Q: What does DFT (PBEsol) give for B in bcc W (at the Σ3 (110) twist GB) (areal solute density 1.17 atoms/nm²) (remark: the same calculation in r2SCAN missed its lab check)?
A: The min. E_seg, E(most stable segregation site) − E(most stable site in bulk W) is -1.58 eV.